[PBEsol ΔSCF on r2SCAN+rVV10 geometries] bare NiSi(010), in the setting Pnma, whose b is the shortest axis, I atom (bonded to Ti, and to 2 Ni of the surface) of intact adsorbed TiI4, coverage 0.89 per nm² (remark: not checked against measurements; the thin slab distorts; the surface is metastable, as it has a lower form; partly dissociated, with a bond stretched by over 18%; at best metastable, as a reacted form is lower): core-level I 3d5/2 binding-energy shift (relative to I bonded to Ti in gaseous titanium tetraiodide, after adding the adsorbate-free surface's work function) = -1.85 eV
[r2SCAN ΔSCF on r2SCAN+rVV10 geometries] Si(100)-(2×1), with one Cl on each dimer atom, I atom (in I3Ti; bonded to Ti; one of 3 alike) of reacted TiI4 (split into ClI3Ti (with Cl from the slab, with no bond to the surface) and I (on Si)), coverage 0.85 per nm² (remark: not checked against measurements; other products may be lower; less sure, as electrons probably drifted into a level that the hole pulls down): core-level I 3d5/2 binding-energy shift (relative to I bonded to Ti in gaseous titanium tetraiodide) = -0.73 eV, final-state (screening) part of the I 3d5/2 shift (relative to I bonded to Ti in gaseous titanium tetraiodide) = -0.90 eV